First-principles data

| Formula | Space group | System | Method | Remark | Result |
|---|---|---|---|---|---|
| PtFr3O4 | I4/mmm, #139 | - | r2SCAN+SOC | - | m_orb(Pt) for M ∥ c -0.003 Bohr magnetons; m_orb(O) for M ∥ c 0.029 Bohr magnetons |
| NiBaO2 | Cmcm, #63 | point defect Ba_{i}, in the growth that favours it most | r2SCAN with HSE06 band edges | further charges may be stable | formation energy (charge +2, Fermi level at VBM) 2.04 eV; formation energy (charge +1, Fermi level at VBM) 3.59 eV |